Simulation summary

When Sc3RhAl3Sn2 in P-62m is calculated with r2SCAN+D3(BJ), the formation energy is -0.79 eV per atom.
We ran optPBE-vdW on RbInAsH in P3m1 (remark: doubtful) and found that its hole mass (harmonic mean over directions) is 0.177 m_e.
When NbMo3S4Se2Te2 in P3m1 is calculated with HSE06+D3(BJ), the formation energy is -0.83 eV per atom.
When α-CdSO4 in Pmn21 is calculated with r2SCAN+rVV10, the calculated smallest direct gap is 4.237 eV.
We ran DFT-HSE06 on PdAgC2 in R-3m (remark: without LO-TO splitting) and found that its highest zone-center phonon frequency is 687 cm⁻¹.
We ran DFT-PBEsol on Sc2In2GaN5 in R-3m and found that its shear modulus (Hill average) is 100.1 GPa, its Young's modulus (Hill average) is 257.3 GPa, its elastic constant C11 is 373.1 GPa, its elastic constant C12 is 134.8 GPa and its elastic constant C13 is 101.9 GPa.
When PdMn7 in Fm-3m is calculated with DFT (LDA), the density of states within about 0.2 eV of the Fermi level is 1.587 states/eV per atom and the largest spin moment on one atom is 0.000 μB.
When Cu2AgZn in P4/mmm is calculated with DFT-HSE06 (remark: doubtful: it relaxed to a cell whose proportions differ from the given one's by over 8%), the density of states within about 0.2 eV of the Fermi level is 0.232 states/eV per atom and the mean Fermi velocity is 13.16 10⁵ m/s.
We ran DFT-HSE06 on SrCaAs2 in P-6m2 and found that its volume is 28.8 Å³ per atom.
When HgZn4Se2Te3 in R3m (-2.4% [11-20] uniaxial strain) is calculated with Stillinger-Weber (force field), the volume is 26.7 Å³ per atom.
When Sr2ZnO2Br2 in C2/m (ε_biax = +1% in the (100) plane, all other strains zero) is calculated with DFT-r2SCAN, the mean distance to the nearest neighbour is 2.377 Å, the shortest distance from O to its first shell of neighbours is 1.793 Å and the longest distance from O to its first shell of neighbours is 1.793 Å.
We ran DFT-PBEsol on BaCuZnGa2 in I-4m2 (lattice fixed to that of BaAuZnGa2) and found that its resistivity times mean free path, ρλ (along c) is 16.57 10⁻¹⁶ Ω m².
We ran rev-vdW-DF2 on TaIn2F8 in C2/m and found that its calculated band gap is 0.00 eV.
In the lab, CdTe (sphalerite, F-43m) at ambient pressure shows a band gap of 1.5 eV (at Γ). We ran DD-r2SCANH on zinc-blende CdTe in F-43m (at 2 GPa) and found that its calculated smallest direct gap is 1.837 eV.
When unstrained Fe3Ge (cubic, Pm-3m) is measured, the saturation moment per atom is 1.65 μB. When L12 Fe3Ge (+0.8% biaxial strain parallel to (001)) is calculated with LDA+SOC, the net magnetic moment is 1.56 μB per atom.
When HfZr3Pd2 in P4mm is calculated with SevenNet-0 (machine-learned potential), the lowest optical phonon at the zone centre (negative if imaginary) is 49.58 cm⁻¹.
When Cd4MgSe5 in R-3m is calculated with DFT-r2SCAN, the formation energy is -0.81 eV per atom.
When HfO2 (amorphous) is measured, the band gap is 5.7 eV (electron energy loss spectroscopy). We ran DFT-r2SCAN on HfO2 in Pmn21 and found that its calculated band gap is 4.34 eV.
We ran PBEsol+D3 on AuGaTe2 in P1 (+1% biaxial strain parallel to (001)) and found that its calculated smallest direct gap is 0.813 eV.
When MgHfPd2 in Fm-3m is calculated with SevenNet-0 (machine-learned potential), the lowest optical phonon at the zone centre (negative if imaginary) is 58.27 cm⁻¹.
We ran DFT-HSE06 on BaScSb in P4/nmm (remark: doubtful: it includes the strain energy of another functional's geometry) and found that its formation energy is -0.89 eV per atom.
When antiperovskite Mn4N in Pm-3m is calculated with MACE-MPA-0 (machine-learned potential) (remark: without LO-TO splitting), the highest zone-center phonon frequency is 633 cm⁻¹.
When LaRu2Si2B in P4/mmm is calculated with PBEsol+DMFT, the calculated band gap is 0.00 eV.
We ran DFT-r2SCAN on B4P2AsSb in P-4m2 (-3% uniaxial strain along [001]) and found that its mean transverse strain is 0.636 %.
We ran PET-MAD-S 1.6 (machine-learned potential) on Hg3ZnSe4 in I-42m and found that its volume is 27.8 Å³ per atom.
When MgHgZn2Se4 in I-42m is calculated with DFT-HSE06, the bulk modulus is 55 GPa.
We ran HSE03 on ScInSe2 in P63/mmc and found that its mean electron effective mass is 0.37 electron masses.
We ran DFT-r2SCAN on LiScC in F-43m and found that its volume is 12.5 Å³ per atom.
When ScClI2 in C2/m is calculated with rVV10, the bulk modulus is 14 GPa.
When Al3B2As5 in Imm2 is calculated with AFQMC, the cohesive energy is 4.035 eV/atom.
We ran PBEsol+SOC on PdCo8 in I4/mmm (ε_biax = +3% in the (001) plane, all other strains zero) and found that its net magnetic moment is 1.55 μB per atom.
When Ga2AlPAs2 in P3m1 (-0.75% biaxial strain in the (0001) plane) is calculated with DFT-PBEsol, the energy relative to the unstrained cell is 1.416 meV/atom and the mean in-plane stress, positive in tension is -1.324 GPa.